Calculated properties

Compound & Space group & System & Method & Remark & Result \\
\hline
α-quartz SiO2 & P3221 & C on O's site next to N on O's site, charge +1, atom: C with 1 N at 1.33 Å and 2 Si at 1.94 to 1.96 Å, part of the defect & HSE06 ΔSCF on r2SCAN geometries & such values missed their lab check & core-level C 1s binding-energy shift (relative to C on Si's site at charge 0) -4.45 eV \\
pristine α-Al₂O₃(0001) & - & C atom (bonded to 3 H and C; C-C 1.55 Å; one of 3 alike) of intact adsorbed W(NtBu)2(NMe2)2, areal coverage of 0.73 per square nanometer & PBEsol ΔSCF on r2SCAN+rVV10 geometries & not checked against measurements & core-level C 1s binding-energy shift (relative to C bonded to 3 H and C in gaseous W(NtBu)2(NMe2)2) 0.86 eV \\
clean Ir(111) & - & C atom (in CH3; bonded to 3 H, and to Ir of the surface) of the adsorbed product of the step NMe2* → NMe* + CH3* (earlier: NMe2 is adsorbed alone), areal coverage of 0.98 per square nanometer & r2SCAN ΔSCF on r2SCAN+rVV10 geometries & not checked against measurements; the product may have lower forms & core-level C 1s binding-energy shift (relative to C bonded to 3 H and N in gaseous HNMe2, after adding the adsorbate-free surface's work function) -3.13 eV; initial-state part of the C 1s shift (relative to C bonded to 3 H and N in gaseous HNMe2, after adding the adsorbate-free surface's work function) 0.42 eV; final-state (screening) part of the C 1s shift (relative to C bonded to 3 H and N in gaseous HNMe2, after adding the adsorbate-free surface's work function) -3.55 eV \\
clean Mo(110) & - & C atom (bonded to 2 C and N, and to Mo of the surface; C-C 1.41 to 1.45 Å, C-N 1.43 Å, C-surface Mo 2.47 Å) of intact adsorbed benzotriazole, areal coverage of 0.89 per square nanometer & PBEsol ΔSCF on r2SCAN+rVV10 geometries & not checked against measurements & core-level C 1s binding-energy shift (relative to C bonded to N and 2 C in gaseous benzotriazole, 1.36, 1.39 and 1.41 Å from its heavy neighbours, after adding the adsorbate-free surface's work function) -1.28 eV \\